First-principles data

Within transition-state theory on rev-vdW-DF2//r2SCAN+rVV10, the reaction O-H* + HfI4 → O-HfI3* + HI on amorphous HfO₂ with 6.7 OH per 100 Å² of surface (1.19 nm² periodic slab, gas held at 10 Pa) (remark: not checked against measurements; one patch of a glass that a learned potential made; with estimated vibrations) is found to have an Arrhenius-form activation energy for release of the gaseous product from the surface at 250 °C of 0.42 eV and a log10(k_des/s⁻¹) of the gaseous product at 250 °C of 11.5.